Calculated properties

* tetragonal Hf4C3N [P4/mmm]: r2SCAN density of states within about 0.2 eV of the Fermi level 0.165 states/eV per atom
* ZrC2 [P6/mmm]: BEEF-vdW density of states within about 0.2 eV of the Fermi level 0.319 states/eV per atom, mean Fermi velocity 8.038 10⁵ m/s
* tetragonal Nb3V [P4/mmm]: WC density of states within about 0.2 eV of the Fermi level 1.650 states/eV per atom, mean Fermi velocity 4.121 10⁵ m/s
* tetragonal NbTiSi [P4/nmm]: PBEsol density of states within about 0.2 eV of the Fermi level 0.590 states/eV per atom
* tetragonal Rh2TiV3 [P4mm]: r2SCAN density of states within about 0.2 eV of the Fermi level 1.197 states/eV per atom
* orthorhombic FeRuO3 [Amm2]: r2SCAN (remark: not the ground state) density of states within about 0.2 eV of the Fermi level 0.352 states/eV per atom, spin polarisation near the Fermi level -86.58 %, largest spin moment on one atom 3.795 μB
* orthorhombic InB3P2Sb2 [Cmm2]: LDA density of states within about 0.2 eV of the Fermi level 0.408 states/eV per atom
* Mg2IrAl3 [R-3m]: vdW-DF3-opt2 density of states within about 0.2 eV of the Fermi level 0.348 states/eV per atom